formula	system	theory	remark	result
NiAl (110) face, CsCl-type, carrying 6.5 deposited nitrogen atoms per square nanometre, put down at random and annealed	average of 2 samples, 93 Å² surface supercell	r2SCAN	some of the deposited atoms didn't stay	d(Al–N), mean over bonds between added atoms and substrate 1.86 Å; d(Ni–N), mean over bonds between added atoms and substrate 1.94 Å
fcc Al(111) with 8.1 N atoms per nm², deposited at random and annealed	mean of 2 samples, 111 Å² surface cell	r2SCAN	-	d(Al–N), mean over bonds between added atoms and substrate 1.85 Å